Calculated properties

When In3AlAs3Sb (Pmm2) is calculated with HSE06 hybrid DFT, the longitudinal speed of sound in a polycrystal is 4.351 km/s, the transverse speed of sound in a polycrystal is 2.431 km/s and the elastic Debye temperature is 263.6 K.

We ran DFT (PBEsol) on Sn2SiGeSe6 (R3) and found that its longitudinal speed of sound in a polycrystal is 3.580 km/s, its transverse speed of sound in a polycrystal is 1.700 km/s and its elastic Debye temperature is 197.1 K.

When In3Sn2PbSb3 (R3) is calculated with DFT (PBEsol), the longitudinal speed of sound in a polycrystal is 3.003 km/s, the transverse speed of sound in a polycrystal is 1.575 km/s and the elastic Debye temperature is 171.3 K.

We ran HSE06 hybrid DFT on In2TaNbO8 (P2) and found that its longitudinal speed of sound in a polycrystal is 6.300 km/s, its transverse speed of sound in a polycrystal is 3.192 km/s and its elastic Debye temperature is 464.8 K.

When MgZn3Hg2S5Se (Cm) is calculated with DFT (PBEsol), the longitudinal speed of sound in a polycrystal is 4.188 km/s, the transverse speed of sound in a polycrystal is 2.028 km/s and the elastic Debye temperature is 241.8 K.

When Zn7Al (Fm-3m) is calculated with PET-MAD-S 1.6 (machine-learned potential), the longitudinal speed of sound in a polycrystal is 3.711 km/s, the transverse speed of sound in a polycrystal is 1.556 km/s and the elastic Debye temperature is 214.6 K.

When Au4In7Sb (P-43m) is calculated with PET-OMAD-S (machine-learned potential), the longitudinal speed of sound in a polycrystal is 2.950 km/s, the transverse speed of sound in a polycrystal is 1.137 km/s and the elastic Debye temperature is 133.9 K.

We ran DFT (PBEsol) on V2GeSi3 (Amm2) and found that its longitudinal speed of sound in a polycrystal is 7.975 km/s, its transverse speed of sound in a polycrystal is 4.901 km/s and its elastic Debye temperature is 685.9 K.

When BaAgInGa2 (Imm2) is calculated with DFT (PBEsol), the longitudinal speed of sound in a polycrystal is 3.579 km/s, the transverse speed of sound in a polycrystal is 1.946 km/s and the elastic Debye temperature is 224.7 K.

We ran DFT (PBEsol) on ScTiZr6Cu4 (I4mm) and found that its longitudinal speed of sound in a polycrystal is 5.123 km/s, its transverse speed of sound in a polycrystal is 2.677 km/s and its elastic Debye temperature is 339.4 K.

When Hf2WPt (Fm-3m) is calculated with MACE-MPA-0 (machine-learned potential), the longitudinal speed of sound in a polycrystal is 4.352 km/s, the transverse speed of sound in a polycrystal is 2.268 km/s and the elastic Debye temperature is 288.8 K.

When CsRb2KI4 (Cmmm) is calculated with DFT (PBEsol), the longitudinal speed of sound in a polycrystal is 2.226 km/s, the transverse speed of sound in a polycrystal is 1.199 km/s and the elastic Debye temperature is 109.1 K.

We ran DFT (PBEsol) on VOsPt2 (P4/mmm) and found that its longitudinal speed of sound in a polycrystal is 5.453 km/s, its transverse speed of sound in a polycrystal is 3.102 km/s and its elastic Debye temperature is 425.3 K.

When MgPt2Si2 (C2/m) is calculated with DFT (PBEsol), the longitudinal speed of sound in a polycrystal is 4.837 km/s, the transverse speed of sound in a polycrystal is 2.452 km/s and the elastic Debye temperature is 322.4 K.

When Mg2LaYNi4Ga4 (C2/m) is calculated with DFT (PBEsol), the longitudinal speed of sound in a polycrystal is 4.662 km/s, the transverse speed of sound in a polycrystal is 2.316 km/s and the elastic Debye temperature is 301.3 K.

We ran HSE06 hybrid DFT on Y6SnGeC2 (Fm-3m) and found that its longitudinal speed of sound in a polycrystal is 5.741 km/s, its transverse speed of sound in a polycrystal is 3.563 km/s and its elastic Debye temperature is 413.1 K.

We ran DFT (PBEsol) on MoInO4 (I41md) and found that its longitudinal speed of sound in a polycrystal is 6.682 km/s, its transverse speed of sound in a polycrystal is 3.180 km/s and its elastic Debye temperature is 465.6 K.

We ran PET-OMat-S (machine-learned potential) on HfZrMoAu (F-43m) and found that its longitudinal speed of sound in a polycrystal is 4.268 km/s, its transverse speed of sound in a polycrystal is 2.081 km/s and its elastic Debye temperature is 261.0 K.

We ran DFT (PBEsol) on Y6Ag3AuIn2 (I4mm) and found that its longitudinal speed of sound in a polycrystal is 3.948 km/s, its transverse speed of sound in a polycrystal is 2.048 km/s and its elastic Debye temperature is 237.5 K.

We ran MACE-MPA-0 (machine-learned potential) on SrCaAuP (F-43m) and found that its longitudinal speed of sound in a polycrystal is 3.267 km/s, its transverse speed of sound in a polycrystal is 1.653 km/s and its elastic Debye temperature is 187.9 K.

When La2YRh3C6 (C2) is calculated with DFT (PBEsol) (remark: doubtful: it relaxed to a cell whose proportions differ from the given one's by over 8%), the longitudinal speed of sound in a polycrystal is 5.816 km/s, the transverse speed of sound in a polycrystal is 3.120 km/s and the elastic Debye temperature is 429.7 K.

When In2AlGaSbAs3 (Cm) is calculated with DFT (PBEsol), the longitudinal speed of sound in a polycrystal is 4.315 km/s, the transverse speed of sound in a polycrystal is 2.388 km/s and the elastic Debye temperature is 264.6 K.

We ran PET-OMat-S (machine-learned potential) on MgZrRhIn (F-43m) and found that its longitudinal speed of sound in a polycrystal is 4.487 km/s, its transverse speed of sound in a polycrystal is 2.080 km/s and its elastic Debye temperature is 261.7 K.

When BeMgZn2S4 (P-42m) is calculated with BEEF-vdW, the longitudinal speed of sound in a polycrystal is 6.088 km/s, the transverse speed of sound in a polycrystal is 3.299 km/s and the elastic Debye temperature is 407.4 K.